* Y2Cu6Al (P-3m1), Sc substituting for Y, 1 in 6: HSE06 hybrid DFT substitution energy E_sub 0.2 eV
* SrYAuSe3 (strontium yttrium gold selenide), (010)-oriented slab, about 8 Å thick (on the ordered crystal's own axes): HISS+SOC ionization energy 6.4 eV
* C15 NbCo2, rhodium substituting for cobalt (Rh_Co), 1 in 16: SevenNet-l3i5 (machine-learned potential) substitution energy E_sub -0.1 eV
* Pd-Cu compound Pd3Cu13 (Amm2): HSE06 hybrid DFT DOS near E_F (about ±0.4 eV) 0.212 states/eV per atom
* Ba2CaS3 (barium calcium sulfide) (Immm): sX-LDA computed minimum direct band gap 2.780 eV
* Ca-Au-Ga-Al compound CaAu2GaAl (P4/nmm), (100) surface plane, 6.5 Å film: HSE06 hybrid DFT vacuum work function 3.9 eV
* Nb2AlC MAX phase, platinum substituting for niobium (Pt_Nb), 1 in 16: r²SCAN+SOC substitution energy E_sub 2.1 eV
* bismuth oxyselenide (001) surface (C2/c), 11.5 Å film: HSE06 hybrid DFT EA 4.0 eV
* CrMo2C2 (chromium molybdenum carbide) (C2/m): DFT (PBEsol) polycrystalline longitudinal elastic wave velocity v_l 7.201 km/s, isotropic aggregate V_S 3.641 km/s, θ_D from elastic constants 551.9 K
* pentlandite FeCo8S8, neutral cobalt antisite on the sulfur site (Co_S) (5-fold site), 34-atom cell, from the pure elements: MACE-MPA-0 (machine-learned potential) formation energy E_f 3.3 eV
* Ti-Cd-Au compound Ti2CdAu (P21/m): r2SCAN meta-GGA ΔE_f -0.2 eV atom⁻¹
* Mg-La-Pt compound Mg2LaPt2 (I4/mmm), (100) surface plane, 6.1 Å film: SevenNet-l3i5 (machine-learned potential) E_surf 0.9 J/m2
* Sr-Ti-Sn compound SrTiSn3 (P63/mmc), (11-20) surface plane, 6.9 Å film: HSE06 hybrid DFT (remark: doubtful: it includes the strain energy of another functional's geometry) E_surf 1.0 J/m2
* BaCa2Au2 (Cmc21), La substituting for Ba, 1 in 6: DFT (PBEsol) substitution energy E_sub 0.2 eV
* La3Al2Sn2 (Immm), (100) surface, 4.4 Å film: r2SCAN meta-GGA vacuum work function 3.3 eV
* MgRh2Si (magnesium rhodium silicide) (Fm-3m), (110) surface plane, 4.2 Å film: DFT-LDA vacuum work function 4.5 eV
* ordered Cs0.5K0.5C (Pnma): HSE06 hybrid DFT computed E_g 4.8 eV
* ScInGaAlO6 (R3): MS0 (remark: doubtful) orientationally averaged effective hole mass (harmonic average) 2.106 m_0
* Cu2CdGeSe4 (Pmn21), As substituting for Se (site 3 of 3), 1 in 16: HSE06 hybrid DFT computed largest eigenvalue gap in the neighborhood of the Fermi level 0.824 eV, computed HOMO-LUMO gap 0.000 eV [observed: undoped Cu2CdGeSe4 (orthorhombic, Pmn21): band gap = 1.2 eV]
* 2H-niobium diselenide, sulfur substituting for selenium (S_Se), 1 in 16: DFT-LDA (remark: doubtful: the cells may differ in a second way, such as a distortion that only some of them made, so their differences needn't come from the stated change) DOS near E_F (about ±0.4 eV) 0.691 states/eV per atom
* Ir-Au compound Ir5Au (P2/m): HSE06 hybrid DFT computed E_g 0.0 eV
* ordered CdS0.2Te0.8 (Cm), selenium substituting for tellurium (Se_Te) (site 2 of 4), 1 in 12: r2SCAN meta-GGA computed largest eigenvalue gap in the neighborhood of the Fermi level 0.713 eV, computed HOMO-LUMO gap 0.713 eV
* Ca-Zn-Sn compound Ca4Zn3Sn (R-3m), gold substituting for zinc (Au_Zn) (8-fold site), 1 in 12: r2SCAN meta-GGA DOS near E_F (about ±0.4 eV) 0.564 states/eV per atom
* Hf-Co-Pt compound Hf5Co2Pt (Fmmm), iridium substituting for cobalt (Ir_Co), 1 in 8: SOGGA (remark: doubtful: it includes the strain energy of another functional's geometry) substitution energy E_sub -0.8 eV
* NiAs-type BaO (P63/mmc), (11-20) surface, 15.0 Å film: HSE06 hybrid DFT EA 0.7 eV [observed: BaO (Fm-3m): electron affinity = 1 eV]
* B3PAsSb (Cm), neutral P-on-As antisite, 36-atom cell: HSE06 hybrid DFT computed largest eigenvalue gap in the neighborhood of the Fermi level 1.274 eV, computed HOMO-LUMO gap 1.274 eV
* MnNi5Se8 (manganese nickel selenide) (I-4m2), iron substituting for nickel (Fe_Ni) (6-fold site), 1 in 10: BEEF-vdW DOS near E_F (about ±0.4 eV) 0.644 states/eV per atom
* ZrPt2Si2 (zirconium platinum silicide) (P4/nmm), (100) surface plane, 3.9 Å film: HSE06 hybrid DFT (remark: doubtful: it includes the strain energy of another functional's geometry) E_surf 1.7 J/m2
* Ra2PdO3 (radium palladium oxide) (Immm), neutral oxygen vacancy defect (v_O) (next to 2 Pd), 30-atom cell: HSE06 hybrid DFT computed HOMO-LUMO gap 0.918 eV
* Ta-Mn compound Ta2Mn (I4/mmm), neutral manganese vacancy defect (v_Mn), 27-atom cell: r2SCAN meta-GGA DOS near E_F (about ±0.4 eV) 0.457 states/eV per atom
* ordered Sn0.3Ge0.3Si0.4 (Cm): HSE06 hybrid DFT computed largest eigenvalue gap in the neighborhood of the Fermi level 0.593 eV, computed HOMO-LUMO gap 0.593 eV
* gersdorffite (nickel arsenic sulfide) (P213), neutral sulfur antisite on the arsenic site (S_As), 24-atom cell: PBEsol+DMFT max. long-lived d moment (PM state) 0.249 μB, largest equal-time local magnetic moment of any d shell 1.075 μB